First-principles data

PBE+D3 gives a (11-20)-oriented AsIMg2 surface [R3m] (4.5 Å thin film) an electron affinity of 3.23 eV.